Calculated properties

At the r2SCAN meta-GGA level, Na3TcO5 (P3_121) shows a distance to the next valence band of 0.00 eV. At the r²SCAN+rVV10 level, Rb2CaI2Br2 (I4/mmm) shows a distance to the next valence band of 0.00 eV. At the r²SCAN+rVV10 level, Pb2CdSnCl8 (P2/m) shows a distance to the next valence band of 0.84 eV. According to r2SCAN meta-GGA, erbium tantalate (C2/c) has a distance to the next valence band of 0.21 eV. At the r2SCAN meta-GGA level, LiPrTiO4 (P4/nmm) shows a distance to the next valence band of 0.00 eV. According to r²SCAN+rVV10, GaHfCl5 (C2/c) has a distance to the next valence band of 0.00 eV. At the r2SCAN meta-GGA level, NaPrFeH6 (P3m1) shows a distance to the next valence band of 0.37 eV. According to r²SCAN+rVV10, Hf(SeO4)2 (P-3m1) has a distance to the next valence band of 0.00 eV. According to r²SCAN+rVV10, C10H20CdN10O10 (P-1) has a distance to the next valence band of 0.14 eV. At the r2SCAN meta-GGA level, CsMgH3 (R-3m) shows a distance to the next valence band of 0.19 eV. At the r²SCAN+rVV10 level, CsRbSnCl4 (I4mm) shows a distance to the next valence band of 2.72 eV. According to r²SCAN+rVV10, ordered Na0.5Li0.5PrTe2 (P2/m) has a distance to the next valence band of 0.00 eV. According to r2SCAN meta-GGA, La2Ag2As3 (C2/m) has a distance to the next valence band of 0.22 eV. According to r²SCAN+rVV10, AcMgGeI (R-3m) has a distance to the next valence band of 0.00 eV. According to r2SCAN meta-GGA, CaPbBi2O6 (R3) has a distance to the next valence band of 0.15 eV. According to r2SCAN meta-GGA, KMg2Cl5 (Cmcm) has a distance to the next valence band of 0.26 eV.